Computed values

When Sc on Zr's site in monoclinic ZrO2 (P21/c) (charge 0, spin 1/2, about C1 symmetry, nucleus: Zr with 7 O at 2.05 to 2.26 Å, 2.26 Å from the atom with the most spin) is calculated with HSE (remark: a lower, rearranged state exists; the isotropic part is numerically unsure by about 3 MHz; the isotropic part lacks core polarization), the ⁹¹Zr Fermi contact term A_iso is 8.44 MHz.